The etch step (*Si)GeH3 + HCl(g) → *SiH + GeH3Cl(g) (HCl breaking the last Ge-Si back bond) on Si(111):H with one H per top Si (1.15 nm² cell) was studied in RPBE//r2SCAN+rVV10 (remark: r2SCAN+rVV10 missed its lab check on barriers), where its barrier height measured from the adsorbed state equals 1.82 eV, its energy of the transition state relative to the isolated reactants equals 1.88 eV, its reverse activation barrier relative to the adsorbed products equals 2.23 eV and its highest overall barrier between any state and a later state, with the desorption step counted equals 1.88 eV.

Within ωB97X-D3(BJ), the gas-phase abstraction Cu(iPr-amd) + H → Cu(CH3CH(CH2)NC(CH3)NCH(CH3)CH3) + H2 (iPr-amd: N,N'-diisopropylacetamidinate) is found to have a S(products) − S(reactants) at 298 K and 1 bar of 5.3 J/(mol K) and a change in zero-point energy on reaction of -6.8 kJ mol⁻¹.

gaseous HSCH2CH2S was studied in ωB97M-V//ωB97X-D3(BJ) (remark: not checked against measurements), where its adiabatic electron affinity (EA_a) equals 2.29 eV.

The reaction OctPO3H2 → C8H18O3P* + H* (by O-H scission; OctPO3H2 = octylphosphonic acid) on clean Ru(0001) (1.57 nm² cell, gas at 10 Pa) was studied in transition-state theory on optB88-vdW//r2SCAN+rVV10 (remark: r2SCAN+rVV10 missed its lab check on sticking probabilities; crowded by its periodic images), where its Arrhenius activation energy of the surface reaction starting from the adsorbed state at 250 °C equals 0.22 eV, its log10 k<sub>fwd</sub> (k<sub>fwd</sub> in s⁻¹, adsorbed reactant) at 250 °C equals 10.8, its base-10 logarithm of the reverse rate coefficient in s⁻¹ at 250 °C equals 2.5 and its log10 γ (γ = reaction probability per collision) at 250 °C equals 0.0.

Within optB88-vdW//rev-vdW-DF2, the decomposition of surface-bound COOH to surface-bound COH and oxygen adatom on Mo(321) (remark: the same calculation in rev-vdW-DF2 missed its lab check) is found to have an activation barrier relative to the adsorbed reactant of 0.60 eV.

The reaction MoOF5* + H2 → MoHF5(OH)* on amorphous TiO2 with 4.1 OH per nm², carrying the product of O-H* + MoF6 → O-MoF5* + HF (with that O pulled off the surface in the product's settled form) (1.46 nm² cell, gas at 10 Pa) was studied in transition-state theory on HSE06-D3(BJ)//r2SCAN+rVV10 (remark: not checked against measurements; one patch of a glass that a learned potential made; the precursor's own reaction is doubtful; the product can fall back, so it assumes a further step that takes 1 s; the reference surface relaxed to a lower form; with estimated vibrations), where its log10 of the net turnover frequency in s⁻¹ at 150 °C, neglecting competing reactions equals -24.4, its log10 of the net turnover frequency in s⁻¹ at 250 °C, neglecting competing reactions equals -20.7, its log10 of the net turnover frequency in s⁻¹ at 350 °C, neglecting competing reactions equals -19.2 and its log10 of the net turnover frequency in s⁻¹ at 450 °C, neglecting competing reactions equals -18.2.

Within r2SCAN, an O atom (neighbours In at 2.15 Å (which has 5 O), In at 2.21 Å (5 O), In at 2.23 Å (6 O), In at 2.24 Å (6 O); 3.13 Å from the defect) at an O vacancy (charge +1; the missing O was bonded to 2 In and 2 Zn; nearest metals Zn at 1.8 Å, In at 2.1 Å, Zn at 2.2 Å, In at 2.9 Å and Zn at 3.0 Å) in amorphous indium-zinc oxide (1:3 In:Zn) (remark: a learned potential made the glass; it may ionize in a larger cell; this form is never the stable one in HSE06) is found to have a s-channel spin population in the atom's projector augmented-wave sphere of 0.006 electrons and a p component of the local spin magnetization in the PAW sphere of 0.052 electrons.

Within HSE06 on r2SCAN geometries, an O atom (bonded to 2 In, 1 Ga and 1 Zn at 1.90 to 2.22 Å) in a-InGaZnO<sub>4</sub> (low density, 4.75 g/cc) (defect-free, quenched sample 5) (remark: such values missed their lab check; a learned potential made the glass) is found to have an oxygen-17 quadrupolar coupling C_Q of -1.94 MHz.

Within ωB97M-V//ωB97X-D3(BJ), the gas-phase dissociative electron attachment e⁻ + Ge(OH)(Me-amd) → Ge(OH) + Me-amd⁻ (Me-amd: N,N'-dimethylacetamidinato) (remark: not checked against measurements) is found to have a 0 K thermochemical threshold energy of 1.95 eV.

gaseous MnCl(CO)3 (name: tricarbonylchloromanganese) was studied in ωB97M-V//ωB97X-D3(BJ), where its quintet energy relative to the singlet without ZPE or thermal corrections equals 0.25 eV and its singlet–triplet electronic energy gap (E<sub>T</sub> − E<sub>S</sub>) equals 0.47 eV.

ZrO<sub>2</sub>:Mg (Pca2₁, 3.12% cation-site substitution, 1.56% of O sites vacant for charge balance) ((111) film at -3% biaxial strain, one quasi-random Zr31MgO63 cell, lowest unconstrained path found for polarization reversal in 32 formula units) was studied in HSE06 on r2SCAN+rVV10 geometries (remark: not checked against measurements; the path passes a structure below both polar states), where its energy barrier for polarization reversal equals 23.9 meV per formula unit.

A P atom occupying an O lattice site in alpha-Al<sub>2</sub>O<sub>3</sub> (space group R-3c, #167) (net spin 0 μB at charge +7 and 1 μB at charge +6) was studied in r2SCAN (remark: it has rearranged away from the named sites; one charge is never the lowest (negative U); the same atoms are lower as another defect; an unsure charge correction; such energies were too low in their lab check), where its vertical emission energy for radiative capture of an electron by the defect in charge state +7 equals 3.02 eV, its vertical photoionisation energy for electron release from charge state +6 equals 6.47 eV, its vertical emission energy for radiative capture of a hole by the defect in charge state +6 equals 0.68 eV and its vertical excitation energy from the VBM to the defect level, initial charge state +7 equals 4.13 eV.

Within optB88-vdW//rev-vdW-DF2, atomic I adsorbed on Mo/N-terminated β-Mo2N(001) (remark: the same calculation in rev-vdW-DF2 missed its lab check on binding energies) is found to have a harmonic Gibbs free energy of adsorption at 10 Pa and 200 °C of -2.80 eV, a harmonic Gibbs free energy of adsorption at 10 Pa and 300 °C of -2.60 eV and a harmonic Gibbs free energy of adsorption at 10 Pa and 400 °C of -2.39 eV.

BeI⁺ formation from gas-phase BeI<sub>2</sub> (e⁻ + BeI<sub>2</sub> → BeI⁺ + I + 2e⁻) was studied in r2SCAN-D4//ωB97X-D3(BJ) (remark: not checked against measurements), where its 0 K thermochemical threshold energy equals 12.25 eV.

Within transition-state theory on HSE06-D3(BJ)//r2SCAN+rVV10 with a ωB97M-V cluster correction, the reaction O-H* + SiH3(NiPr2) → O-SiH2(NiPr2)* + H2 (first ligand exchange) on α-cristobalite SiO<sub>2</sub>(101) slab with 4.9 single Si–OH groups per square nanometer of surface (1.63 nm² cell) (remark: r2SCAN+rVV10 missed its lab check on barriers) is found to have a base-10 log of the elementary-step rate constant, in s⁻¹, from the adsorbed initial state at 100 °C of -10.3, a base-10 log of the elementary-step rate constant, in s⁻¹, from the adsorbed initial state at 200 °C of -5.6, a base-10 log of the elementary-step rate constant, in s⁻¹, from the adsorbed initial state at 300 °C of -2.5 and a base-10 log of the elementary-step rate constant, in s⁻¹, from the adsorbed initial state at 400 °C of -0.4.

antipolar orthorhombic Pbca Hf<sub>0.5</sub>Zr<sub>0.5</sub>O<sub>2</sub> (clamped to the polar phase's (111) plane at -2% biaxial strain, in its own lowest orientation, one quasi-random Hf16Zr16O64 cell) was studied in r2SCAN+rVV10, where its ECN of Hf equals 6.8, its mean Hf bond length equals 2.122 angstrom, its ECN of Zr equals 6.8, its mean Zr bond length equals 2.134 angstrom, its ECN of O equals 3.4 and its mean O bond length equals 2.126 angstrom.